First-principles data

DFT (r2SCAN) predicts that a Ga6La4O15(310) slab (space group Ima2, #46) has a surface energy σ of 1.3 J/m2. DFT (r2SCAN) gives PtSnY (space group Pnma, #62) a volume per atom of 22 Å^3/atom. DFT (r2SCAN) gives zircon-type O4ScV (space group I41/amd, #141) a r2SCAN-calculated ε_inf of 4.66. hybrid DFT (HSE06) gives S4SnZn2 (space group I-4, #82) a formation enthalpy of -0.7 eV atom⁻¹.